r2SCAN+rVV10 run on amorphous Si3N4 with 4.3 NH2 and 4.3 NH per nm², etch step (*N)2(*NH)Si(NH2) + HF(g) + NH3(g) → (*N)2(*NH)SiF + NH3(g) + NH3(g) (HF replacing NH2, with NH3 as the proton's relay), at the Si that starts bonded to N at 1.71, N at 1.71, N at 1.81 and N at 1.85 Å, whose 1.71 Å bond breaks, 1.16 nm² cell (remark: a proton is already shared or passed in the adsorbed state; one patch of a glass that a learned potential made; one site of one small amorphous model; the surface is metastable, as it has a lower form) finished: zero-point correction to the activation barrier (from the adsorbed state) = 0.05 eV, zero-point correction to the co-adsorption energy of both molecules before reaction = 0.17 eV
ωB97M(2) with measured sublimation enthalpies run on reaction Pt(CH3)3Cp(g) + 8 N2H4(g) → Pt(s) + 8 HCN(g) + 7 H2(g) + 8 NH3(g) (remark: the same calculation in ωB97M-V missed its lab check) finished: reaction enthalpy at 298 K = -2.72 eV
ωB97M-V//ωB97X-D3(BJ) run on the gas-phase dissociative electron attachment e⁻ + SePh2 → SePh⁻ + Ph (remark: not checked against measurements) finished: thermochemical threshold energy at 0 K = 0.87 eV
r2SCAN on HSE06 geometries run on 4H-silicon carbide, defect pair of an interstitial oxygen atom and phosphorus incorporated on the carbon sublattice (Oᵢ–P_C), 4H polytype, charge 0, spin 1/2, on the quasi-cubic site of C, about C1 symmetry, nucleus: O with 1 P at 1.56 Å and 1 Si at 1.62 Å, part of the defect, 1.62 Å from the atom with the most spin (remark: this charge is never the stable one; probably depends on the cell's size; sensitive to the k-mesh; in a test radical the isotropic part was over 25% off the all-electron value) finished: isotropic ¹⁷O hyperfine coupling a = -48.3 MHz, axial ¹⁷O hyperfine coupling b (A∥ = a + 2b) = -1.21 MHz